Calculated properties

crystal, symmetry, system, theory, remark, formation energy with Fermi level in mid gap [eV]
corundum-type In2O3, R-3c, "Cl on O's site, in the growth that favours it most", r2SCAN with HSE06 band edges, further charges may be stable, 0.13
Ba3Sn2O7, I4/mmm, "interstitial H, in the growth that favours it most", r2SCAN with HSE06 band edges, -, 0.04
magnesium germanium nitride, #122, "Al_{Ge} defect, μi fixed by the host's decomposition phases", r2SCAN with HSE06 band edges, further charges may be stable, 0.93
barium hexafluorostannate, #148, "Sb_{Sn} defect, growth conditions most conducive to defect formation", r2SCAN with HSE06 band edges, -, -0.84
holmium orthotantalate, #15, "Zr_{Ho} defect, growth conditions most conducive to defect formation", r2SCAN with HSE06 band edges, further charges may be stable, -1.04
ordered Hf₀.₈₇₅Zr₀.₁₂₅O₂, #2, "Hf_{Zr} defect, growth conditions most conducive to defect formation", r2SCAN with HSE06 band edges, further charges may be stable, -0.01
LaTa₃O₉, #12, "Ta_{La} defect, growth conditions most conducive to defect formation", r2SCAN with HSE06 band edges, further charges may be stable, -0.58
ilmenite-type zinc metagermanate, -, "Cl_{O} defect, growth conditions most conducive to defect formation", r2SCAN with HSE06 band edges, -, 1.46
ordered In₀.₅Al₀.₅N, #122, "In_{Al} defect, μi fixed by the host's decomposition phases", r2SCAN with HSE06 band edges, -, 0.35
Ba₂GaNbO₆, #225, "W_{Nb} defect, growth conditions most conducive to defect formation", r2SCAN with HSE06 band edges, -, -0.64
barium yttrium oxide, #62, "K_{Ba} defect, growth conditions most conducive to defect formation", r2SCAN with HSE06 band edges, -, -0.37
Gd2S3-type yttrium sesquioxide, -, "Hf_{Y} defect, 4c position, (x, y, z) = (0.26, 0.25, 0.95), growth chemical potentials minimizing the defect's E_form", r2SCAN with HSE06 band edges, further charges may be stable, -1.47
Bi12TiO20, I23, "Ti on Bi's site, in the growth that favours it most", r2SCAN with HSE06 band edges, further charges may be stable, 0.86
K₃OI, #221, "Cl_{O} defect, growth conditions most conducive to defect formation", r2SCAN+rVV10 with HSE06 band edges, further charges may be stable, 0.06
Ca₄NiO₆, #167, "La_{Ca} defect, 18e (0.37, 0, 0.25), μi from equilibrium with the host's decomposition phases", r2SCAN with HSE06 band edges, further charges may be stable, 0.31
In₆WO₁₂, #148, "Cr_{In} defect, growth conditions most conducive to defect formation", r2SCAN with HSE06 band edges, -, 0.54
magnesium pyrovanadate, #2, "Va_{Mg} defect, Wyckoff position 2i (0.01, 0.29, 0.08), at the chemical potential limit that most favours the defect", r2SCAN with HSE06 band edges, -, 3.11
elemental silicon, -, "Pd_{Si} defect, growth conditions most conducive to defect formation", r2SCAN with HSE06 band edges, further charges may be stable, 2.25
Ti₃O₃N₂, #63, "Tiᵢ defect, μi fixed by the host's decomposition phases", r2SCAN with HSE06 band edges, further charges may be stable, -0.51
Sr₆Sc₂Al₄O₁₅, #5, "Mg_{Sc} defect, growth conditions most conducive to defect formation", r2SCAN with HSE06 band edges, -, -0.50
alpha-Si3N4, P31c, "Re on Si's site, site 6c at 0.08 0.51 0, in the growth that favours it most", r2SCAN with HSE06 band edges, -, 4.25
Ga4TiO8, C2/m, "Nb on Ti's site, in the growth that favours it most", r2SCAN with HSE06 band edges, further charges may be stable, -1.23
Mg3Nb2O8, Cmce, "Ti on Nb's site, in the growth that favours it most", r2SCAN with HSE06 band edges, -, 0.28
hexagonal lanthanum sesquioxide, #164, "Pt_{La} defect, growth conditions most conducive to defect formation", r2SCAN with HSE06 band edges, further charges may be stable, 0.96
BaZn₃Sn₄O₁₂, #204, "Cr_{Sn} defect, growth conditions most conducive to defect formation", r2SCAN with HSE06 band edges, -, 1.30
rhombohedral barium metatitanate, -, "La_{Ba} defect, growth conditions most conducive to defect formation", r2SCAN with HSE06 band edges, further charges may be stable, -1.40
BaPr₂Sc₂O₇, #136, "La_{Ba} defect, growth conditions most conducive to defect formation", r2SCAN with HSE06 band edges, further charges may be stable, -1.09
SiSe2, P21/c, "Mn on Si's site, site 4e at 0.34 0.15 0.72, in the growth that favours it most", r2SCAN+rVV10 with HSE06 band edges, -, 0.90
inverse spinel Zn2SnO4, Imma, "Sb on Sn's site, in the growth that favours it most", r2SCAN with HSE06 band edges, -, -0.86
Ba₂Sn₃O₈, #12, "Cl_{O} defect, Wyckoff position 4i (0.4, 0, 0.52), at the chemical potential limit that most favours the defect", r2SCAN with HSE06 band edges, further charges may be stable, 0.28
Bi₆WO₁₂, #148, "Pb_{Bi} defect, growth conditions most conducive to defect formation", r2SCAN+rVV10 with HSE06 band edges, -, 0.05
BaSr2O3, Immm, "interstitial H, in the growth that favours it most", r2SCAN with HSE06 band edges, -, 0.82